Calculated properties

N-bound WCl4 fragment from the reaction of WCl5 with surface N-H (byproduct HCl) on amorphous Si3N4 having 4.3 NH2 and 4.3 NH per nm², H2 adsorbed, 1.16 nm² cell by ωB97M-V//r2SCAN+rVV10 (remark: not checked against measurements; one patch of a glass that a learned potential made; the slab has a lower form) -> E_ads of the molecule (negative = bound) -0.09 eV
amorphous TiO2 with 4.1 OH/nm², functionalized by O-H* + MoO2Cl2 → O-MoO2Cl* + HCl, H2 adsorbed, 1.46 nm² cell by HSE06-D3(BJ)//r2SCAN+rVV10 (remark: not checked against measurements; one patch of a glass that a learned potential made; the precursor's own reaction is doubtful) -> E_ads of the molecule (negative = bound) -0.07 eV
bare ruthenium(0001), pentakis(dimethylamido)tantalum adsorbed on a full inhibitor layer of bis(dimethylamino)dimethylsilane (bound by SiMe2(NMe2)2 → SiC6H17N2* + ½ H2; 1.9 per nm²), 1.57 nm² cell by r2SCAN+rVV10 (remark: not checked against measurements) -> E_ads of the molecule (negative = bound) -0.73 eV
amorphous InGaZnO4 surface bearing 6.9 OH groups per nm², HfCl4 adsorbed on a full inhibitor layer of butanethiol (bound by BuSH + OH* → C4H9S* + H2O; 5.2 per nm²), 1.16 nm² cell by rev-vdW-DF2//r2SCAN+rVV10 (remark: not checked against measurements; one patch of a glass that a learned potential made; the slab has a lower form) -> E_ads of the molecule (negative = bound) -0.20 eV
amorphous SiO2 with 4.1 OH per nm², dichlorobis(cyclopentadienyl)hafnium adsorbed on a full inhibitor layer of acetic acid (bound by AcOH + OH* → C2H3O2* + H2O; 3.4 per nm²), less one molecule per cell,, 1.45 nm² cell by HSE06-D3(BJ)//r2SCAN+rVV10 (remark: not checked against measurements; one patch of a glass that a learned potential made; the slab has a lower form) -> E_ads of the molecule (negative = bound) -1.09 eV
bare molybdenum(110), (ethylcyclopentadienyl)(pyrrolyl)ruthenium adsorbed, 1.12 nm² cell by optB88-vdW//r2SCAN+rVV10 (remark: not checked against measurements; the adsorbed molecule has a nearly broken bond) -> E_ads of the molecule (negative = bound) -4.12 eV
OH-covered Cu2O(100) (5.6 bridging OH per nm²), a model for native Cu oxide, dicarbonyl(cyclopentadienyl)(ethyl)ruthenium adsorbed, 1.43 nm² cell by rev-vdW-DF2//r2SCAN+rVV10 (remark: not checked against measurements) -> E_ads of the molecule (negative = bound) -0.65 eV
amorphous Al2O3 surface bearing 7.2 OH groups per nm², (dimethylamino)trimethylsilane adsorbed, 1.11 nm² cell by optB88-vdW//r2SCAN+rVV10 (remark: not checked against measurements; one patch of a glass that a learned potential made; the slab has a lower form) -> E_ads of the molecule (negative = bound) -1.27 eV
amorphous HfO2 surface bearing 6.7 OH groups per nm², (cyclopentadienyl)tris(dimethylamido)hafnium adsorbed on a full inhibitor layer of acetylacetone (enol) (bound by Hacac + OH* → C5H7O2* + H2O; 3.3 per nm²), less one molecule per cell,, 1.19 nm² cell by HSE06-D3(BJ)//r2SCAN+rVV10 (remark: not checked against measurements; one patch of a glass that a learned potential made) -> E_ads of the molecule (negative = bound) -0.80 eV
bare copper(111), H2O adsorbed on a full inhibitor layer of acetic acid (bound by AcOH → C2H3O2* + ½ H2; 6.7 per nm²), 1.48 nm² cell by r2SCAN+rVV10 (remark: this method missed its lab check on layers' densities and losses; includes a rearrangement of the surface) -> E_ads of the molecule (negative = bound) -0.49 eV
bare tungsten(110), tris(dimethylamino)silane adsorbed, 1.13 nm² cell by rev-vdW-DF2//r2SCAN+rVV10 (remark: this method missed its lab check on desorption) -> E_ads of the molecule (negative = bound) -1.90 eV
4H-SiC(0001) with each outermost Si atom capped by a single OH, butanethiol adsorbed, 0.98 nm² cell by r2SCAN+rVV10 (remark: not checked against measurements; on the hexagonally stacked one of this polytype's two terraces) -> E_ads of the molecule (negative = bound) -0.53 eV
bare cobalt(0001), MoO2Cl2 adsorbed, 0.84 nm² cell by RPBE//r2SCAN+rVV10 (remark: not checked against measurements) -> E_ads of the molecule (negative = bound) -0.46 eV
NH-terminated TiN(111) (a full NH monolayer on the sites of the next N layer), H2 adsorbed, 0.93 nm² cell by rev-vdW-DF2//r2SCAN+rVV10 (remark: not checked against measurements) -> E_ads of the molecule (negative = bound) -0.06 eV
amorphous WO3, OH coverage 4.1 nm⁻² (native WOx model), H2O adsorbed on a full inhibitor layer of butanethiol (bound by BuSH + OH* → C4H9S* + H2O; 4.1 per nm²), 1.46 nm² cell by rev-vdW-DF2//r2SCAN+rVV10 (remark: r2SCAN+rVV10 missed its lab check on layers' densities and losses; one patch of a glass that a learned potential made) -> E_ads of the molecule (negative = bound) -0.48 eV
hydroxylated monoclinic ZrO2(-111), with 4.5 bridging OH per nm², tetrakis(dimethylamido)hafnium adsorbed on a full inhibitor layer of trimethoxy(propyl)silane (bound by Si(nPr)(OMe)3 + H* → SiC5H13O2* + CH4O; 2.3 per nm²), 1.33 nm² cell by optB88-vdW//r2SCAN+rVV10 (remark: not checked against measurements; includes a rearrangement of the surface) -> E_ads of the molecule (negative = bound) -0.80 eV